DFT results

PBEsol + defect scattering theory gives AuAl2 [Fm-3m] (remark: not checked against measurements; this defect holds the excess only above a site fraction of about 3e-09 at 400 °C; spin-orbit coupling would change it) a residual resistivity per at.% of excess Au (dilute limit, with Au on Al's site as the compensating defect) of 4.62 μΩ cm.